Calculated properties

Ti6Cr2C3N5 (P1), V_Ti (q = 0) defect (site 1 of 6), 32-atom cell / DFT-r2SCAN / electronic DOS in a window of about ±0.4 eV centered on the Fermi energy 0.225 states/eV per atom / spin polarization P close to the Fermi level 14.36 % / total spin moment ms of the cell 10.26 μB / largest local magnetic moment (spin contribution) 2.339 μB